PW91 run on Ru3Se4, 2D sheet finished: E_vac − EF = 4.3 eV
GGA-PBEsol run on TaNbS2Se2, 2D sheet, -2% uniaxial strain along the shortest lattice vector finished: E_vac − EF = 5.0 eV